amorphous Ga2O3, O atom (bonded to 3 Ga; 3.41 Å from the defect) at interstitial H (charge +1; as a hydroxyl; nearest metals Ga at 2.3 Å, Ga at 2.4 Å, Ga at 2.4 Å, Ga at 2.5 Å and Ga at 2.9 Å)
functional: HSE06 on r2SCAN geometries
remark: such values missed their lab check; a learned potential made the glass
quadrupole coupling C_Q of ¹⁷O: 6.15 MHz

a-InGaZnO (In:Ga:Zn = 3:1:2), O atom (bonded to 3 In and 1 Zn; 3.35 Å from the defect) at an O vacancy (charge 0; the missing O was bonded to 2 In, 1 Ga and 1 Zn; nearest metals In at 1.7 Å, Ga at 1.8 Å, In at 2.7 Å, Zn at 2.7 Å and Ga at 3.6 Å)
functional: LAK on r2SCAN geometries
remark: such values missed their lab check; a learned potential made the glass
quadrupole coupling C_Q of ¹⁷O: -1.99 MHz